Simulation summary

## OSG network (SiCOH) of composition Si22C22O33H66 with as many CH3 groups as silicon atoms, reaction Si-CH3 + H2S → Si-SH + CH4 of one molecule with one Si-CH3 bond, prior to cleavage of a single 1.85 Å Si–C bond chosen for a low-lying transition state, molecule next to it, target Si bearing 2 O and 2 C, departing C bearing 3 H and 1 Si at 111°, 111° and 113° to that bond
r2SCAN+rVV10 results
remark: the glass is a bond-switching model
distance from the attacked Si to the leaving C: 1.85 Å
distance from the attacked Si to the molecule's S: 4.02 Å
distance from the molecule's S to the transferred H: 1.34 Å
distance from the leaving C to the transferred H: 3.31 Å